c-silicon, divacancy (V_Si–V_Si), charge -1, spin 1/2, about Cs symmetry, nucleus: Si with 4 Si at 2.36 to 2.37 Å, 3.9 Å from the atom with the most spin, mean of 2 alike by HSE06 (remark: the ground state is unsure; may not be the lowest state of this charge; may be spin-contaminated; not the lowest state that a search found; the isotropic part lacks core polarization) -> ²⁹Si principal hyperfine coupling constant (smallest in magnitude) -19.9 MHz, intermediate-magnitude principal value of the ²⁹Si hyperfine tensor -20.7 MHz, ²⁹Si principal hyperfine coupling constant of largest magnitude -31.6 MHz